DFT results

| crystal | system | functional | remark | result |
|---|---|---|---|---|
| Ge(100)-(2×1), with one OH and one H on each dimer, and every OH on the same side of the row | F atom (in ClF, which has no bond to the surface; bonded to Cl; accepting an H bond from O) of reacted ClF3 (split into ClF (with no bond to the surface) and 2 × F (on Ge)), coverage 0.78 per nm² | r²SCAN ΔSCF on r²SCAN+rVV10 geometries | not checked against measurements; other products may be lower | initial-state effect on the fluorine 1s binding-energy shift with respect to F bound to Cl in gas-phase ClF3, an average over 3 such atoms -0.39 eV |
| the reaction Rh(acac)(cod)* + O* → Rh(CH3C(O)CHC(CH2)O)(cod)* + OH* on Rh(100) | acac: acetylacetonate, cod: 1,5-cyclooctadiene | harmonic transition-state theory on RPBE//rev-vdW-DF2 | a bond is so stretched that an adsorbate may be little more than its pieces | log₁₀(k_−1/s⁻¹), reverse step, per site with θ = 1 for each reacting adsorbate, T = 300 °C -0.3 |
| amorphous indium-zinc oxide (5:1 In:Zn) | O atom (of a hydroxyl; neighbours In at 2.05 Å (which has 4 O), In at 2.18 Å (6 O); H at 0.978 Å; 0.98 Å from the defect) at interstitial H (charge -1; as a hydroxyl; nearest metals In at 2.7 Å, In at 2.7 Å, In at 2.9 Å, In at 3.3 Å and In at 3.3 Å) | LAK on r²SCAN geometries | such values missed their lab check; a learned potential made the glass; metals trap two of the electrons, and in HSE06 such forms are almost never as stable as charge +1; includes a lasting rearrangement of the glass; the sign means little, as η is near 1 | ¹⁷O quadrupole coupling C_Q (eQV_zz/h) -6.98 MHz; η (EFG) 0.92 |
| Hf(N(CH3)2)4(NH3)* → Hf(N(CH3)2)4* + NH3* on Hf/N-terminated HfN(100) | - | rev-vdW-DF2 | this method missed its lab check | Ea from the adsorbed reactant 0.40 eV |